Bi₄Y₅Se (space group No. 87); r²SCAN+SOC; density of states N(E) averaged over approximately E_F ± 0.4 eV: 0.268 states/eV per atom
Al₃ZnAg₄Sr₂ (space group No. 115), point defect V_Sr⁰, supercell of 40 atoms; PBEsol; density of states N(E) averaged over approximately E_F ± 0.4 eV: 0.544 states/eV per atom
AlIr₂TaSr (space group No. 119), point defect V_Ir⁰, supercell of 25 atoms; r2SCAN; density of states N(E) averaged over approximately E_F ± 0.4 eV: 0.670 states/eV per atom
CrMoV₂(110) surface (space group No. 225), t_film = 6.3 Å; MS0 (remark: doubtful: it includes the strain energy of another functional's geometry); E_surf: 3.12 J/m²
FeTaB₄ (space group No. 191), point defect Fe_Ta⁰, 24-atom host supercell, chemical potentials taken from the elemental phases; r2SCAN (remark: doubtful: it includes the strain energy of another functional's geometry); formation energy E_f: 2.80 eV
GaAlAu₂Ge₂Se₈ (space group No. 5); PBEsol; formation energy: -0.34 eV atom⁻¹
NiRh₄(001) surface (space group No. 139), t_film = 18.2 Å; r2SCAN; E_vac − E_F: 5.16 eV
Os₂YSi₂(100) surface (space group No. 139), t_film = 4.1 Å; HSE06; calculated bandgap energy: 0.00 eV
GaHf₅Sb₃ (space group No. 193), point defect Bi_Sb, 1-in-12 replacement; MS0; density of states N(E) averaged over approximately E_F ± 0.4 eV: 0.405 states/eV per atom
ZnRbP (space group No. 187); PBEsol; elastic stiffness constant C13: 8.85 GPa; elastic stiffness constant C33: 58.18 GPa; elastic stiffness constant C44: 15.78 GPa; ν (Hill average): 0.224; longitudinal sound velocity v_l (polycrystalline): 4.367 km/s; transverse wave speed c_T in a polycrystalline solid: 2.606 km/s
Nb₃Te (space group No. 223), point defect In_Nb, 1-in-24 replacement; r2SCAN; substitutional energy: 2.36 eV
Ge₈S₃Se₄Te (space group No. 6), point defect Al_Ge (site 5 of 8), 1-in-16 replacement; r²SCAN+rVV10; calculated widest band gap in the vicinity of the Fermi level: 0.487 eV; calculated energy gap between occupied and unoccupied states: 0.000 eV
3R delafossite CuYO₂, point defect Ti_Y, 1-in-7 replacement; r²SCAN+D3(BJ) (remark: doubtful: the run may have ended in a false, metastable or unconverged electronic or spin state); largest local spin magnetic moment μ_spin: 0.725 μ_B
Ga₅CoIr₆(001) surface (space group No. 71), t_film = 19.1 Å; LDA; magnetization M: 0.18 Bohr magnetons per atom
TlMnCl3 (space group Pnma); SevenNet-l3i5 (machine-learned potential); atomic volume: 26.4 Å^3/atom
ZnMoZrHf (space group No. 216); PET-OMAD-S (machine-learned potential); K_0: 138 GPa